First-principles data

Calculations on Ir$_4$Co$_4$RhTi$_3$ in P2/m with HSE12s (remark: doubtful: the cell isn't fully relaxed) yield a net spin moment of 0.7 μB per atom. Calculations on Mg3RuRh2Sn3 in P-62m with rMS-RPBEl (remark: doubtful: it includes the strain energy of another functional's geometry) yield a formation energy of -0.4 eV atom⁻¹. Calculations on Na substituting for Mg (site 1 of 2) in MgSnO2 in Fmm2 (16.7% Na) with rVV10 yield a computed widest band gap in the vicinity of the Fermi level of 2.194 eV and a computed E$_{LUMO}$ − E$_{HOMO}$ of 0.000 eV. With rSCAN, we obtain for the point defect Al$_{Pt}$ in 1T-PtSe$_2$ (1 in 9) (remark: doubtful: it includes the strain energy of another functional's geometry) a substitutional energy of -1.1 eV. Calculations on the point defect Li$_{Na}$ (site 2 of 2) in SnCdNa$_2$S$_4$ in I$\bar{4}$ (1 in 8) with r2SCAN yield a substitutional energy of 0.1 eV. With r2SCAN, we obtain for Au$_2$BaO$_2$ in Fddd a lattice parameter along the a axis of 8.493 Å and a unit-cell parameter b of 8.495 Å. With optB86b-vdW, we obtain for BiSn$_2$Pd$_9$ in P4/mmm a D(E) averaged from about 0.4 eV below to about 0.4 eV above E$_F$ of 0.361 states/eV per atom. Calculations on PtRu (110) in P4/nmm (7.6 Å film) with r2SCAN yield a mean nearest-neighbour distance of 2.586 Å, a film thickness measured between the outermost atomic centers of 5.716 Å and a min. internuclear distance of 2.498 Å.